First-principles data

[DFT (r2SCAN)] amorphous indium gallium oxide with an atomic In:Ga ratio of 2:1, In atom (neighbours O at 2.12, 2.14, 2.17, 2.23, 2.23 and 2.43 Å; nearest metal Ga at 3.13 Å; 4.7 Å from the defect) at an O vacancy (charge +1; the missing O was bonded to 2 In and 1 Ga; nearest metals Ga at 1.8 Å, In at 2.1 Å, In at 2.3 Å, In at 3.2 Å and Ga at 3.3 Å) (remark: a learned potential made the glass; the structure isn't a minimum in HSE06; it may ionize in a larger cell; this form is never the stable one in HSE06): local s spin magnetization inside the PAW sphere = 0.005 electrons, p contribution to the atom's net spin in its projector augmented-wave (PAW) sphere = 0.001 electrons, on-site d spin population (PAW sphere) = 0.000 electrons
[HSE06 on r2SCAN geometries] amorphous indium gallium oxide with an atomic In:Ga ratio of 1:5, Ga atom (neighbours O at 1.81, 1.81, 1.82 and 1.96 Å; nearest metal Ga at 3.10 Å; 3.5 Å from the defect) at an O vacancy with one H 3.0 Å away (charge 0; as H on metal; the missing O was bonded to 3 Ga; the metals nearest to the vacant site are Ga at 1.6 Å, Ga at 1.8 Å, Ga at 2.2 Å, Ga at 3.5 Å and Ga at 3.5 Å) (remark: a learned potential made the glass; this form is never the stable one in HSE06): local s spin magnetization inside the PAW sphere = 0.003 electrons, p contribution to the atom's net spin in its projector augmented-wave (PAW) sphere = 0.005 electrons, on-site d spin population (PAW sphere) = 0.001 electrons
[HSE06 on r2SCAN geometries] amorphous Ga-Zn oxide (Ga:Zn = 1:2), Zn atom (neighbours O at 1.94, 2.02 and 2.04 Å; nearest metal Zn at 2.61 Å; 2.03 Å from the defect) with the most spin in its sphere at an O vacancy holding one H (charge 0; as H on metal; the missing O was bonded to 1 Ga and 3 Zn; nearest metals Ga at 2.0 Å, Zn at 2.0 Å, Zn at 2.3 Å, Zn at 2.4 Å and Ga at 3.6 Å) (remark: a learned potential made the glass; this form is never the stable one in HSE06): local s spin magnetization inside the PAW sphere = 0.089 electrons, p contribution to the atom's net spin in its projector augmented-wave (PAW) sphere = 0.074 electrons, on-site d spin population (PAW sphere) = 0.002 electrons
[HSE06 on r2SCAN geometries] amorphous InGaZnO₄ with a low mass density of 4.75 g cm⁻³, Ga atom (neighbours O at 1.88, 1.90 and 1.92 Å; nearest metal Ga at 2.81 Å; 1.78 Å from the defect) with the most spin in its sphere at an O vacancy with two H 3.0 Å away (charge +1; as H2; the missing O was bonded to 1 Ga and 2 Zn; the metals nearest to the vacant site are Ga at 1.8 Å, Zn at 2.6 Å, Zn at 2.8 Å, In at 3.1 Å and Ga at 3.7 Å) (remark: a learned potential made the glass; the structure isn't a minimum in HSE06; this form is never the stable one in HSE06): local s spin magnetization inside the PAW sphere = 0.157 electrons, p contribution to the atom's net spin in its projector augmented-wave (PAW) sphere = 0.117 electrons, on-site d spin population (PAW sphere) = 0.008 electrons